Simulation summary

Crystal & Case & Functional & Remark & Result \\
\hline
the reaction Ru(C2H5)Cp(CO)2* + H* → Ru(C2H5)(CO)2* + CpH* on Ru(0001) precovered with 10.1 H per nm² & 1.59 nm² cell & harmonic transition-state theory on rev-vdW-DF2 & this method missed its lab check on clean surfaces' barriers; the layer rearranges into a higher form than its reference, and a lower one may exist; the search may have missed a lower arrangement of the layer; a lower path, on which other bonds change too, may exist; only an estimate, as no saddle converged; may be too fast, as any rise to the separated fragments isn't counted & 200 °C forward rate constant per site at unit coverages, log10(k/s⁻¹) -9.8; 300 °C forward rate constant per site at unit coverages, log10(k/s⁻¹) -5.6; 400 °C forward rate constant per site at unit coverages, log10(k/s⁻¹) -2.7 \\
the reaction NH2N* → NHN* + H* on Ir(211) & - & harmonic transition-state theory on optB88-vdW//rev-vdW-DF2 & the same calculation in rev-vdW-DF2 missed its lab check on barriers & base-10 logarithm of the forward reaction rate constant in s⁻¹ at 200 °C 5.6; base-10 logarithm of the forward reaction rate constant in s⁻¹ at 300 °C 6.7; base-10 logarithm of the forward reaction rate constant in s⁻¹ at 400 °C 7.6; log10 k$_b$ (s⁻¹ per site, unit coverages) at 300 °C 2.9 \\
loss of one O atom from adsorbed RhO$_2$ to the Rh(111) surface, leaving RhO* and O* & - & harmonic transition-state theory on RPBE//rev-vdW-DF2 & - & base-10 logarithm of the forward reaction rate constant in s⁻¹ at 200 °C 10.6; base-10 logarithm of the forward reaction rate constant in s⁻¹ at 300 °C 11.0; base-10 logarithm of the forward reaction rate constant in s⁻¹ at 400 °C 11.3; log10 k$_b$ (s⁻¹ per site, unit coverages) at 300 °C 11.5 \\
splitting of Al(CH$_3$)$_2$Cl* into co-products Al(CH$_3$)Cl* and CH$_3$* on the (111) face of molybdenum & - & harmonic transition-state theory on RPBE//rev-vdW-DF2 & - & base-10 logarithm of the forward reaction rate constant in s⁻¹ at 200 °C 6.4; base-10 logarithm of the forward reaction rate constant in s⁻¹ at 300 °C 7.4; base-10 logarithm of the forward reaction rate constant in s⁻¹ at 400 °C 8.1; log10 k$_b$ (s⁻¹ per site, unit coverages) at 300 °C 8.1; reactive sticking coefficient at 300 °C (log10) 0.0 \\
RuH$_2$(PF$_3$)$_2$_ads → RuH(PF$_3$)$_2$_ads + H_ads on aluminum-terminated RuAl(100) & - & harmonic transition-state theory on r²SCAN+rVV10//rev-vdW-DF2 & the same calculation in rev-vdW-DF2 missed its lab check on barriers & base-10 logarithm of the forward reaction rate constant in s⁻¹ at 200 °C -0.3; base-10 logarithm of the forward reaction rate constant in s⁻¹ at 300 °C 2.1; base-10 logarithm of the forward reaction rate constant in s⁻¹ at 400 °C 3.8; log10 k$_b$ (s⁻¹ per site, unit coverages) at 300 °C 9.5 \\
reaction CH2NH2* → CH2* + NH2* on Mo/Si-terminated tetragonal MoSi2(110) & - & harmonic transition-state theory on RPBE//rev-vdW-DF2 & - & base-10 logarithm of the forward reaction rate constant in s⁻¹ at 200 °C 1.7; base-10 logarithm of the forward reaction rate constant in s⁻¹ at 300 °C 3.8; base-10 logarithm of the forward reaction rate constant in s⁻¹ at 400 °C 5.3; log10 k$_b$ (s⁻¹ per site, unit coverages) at 300 °C -1.5 \\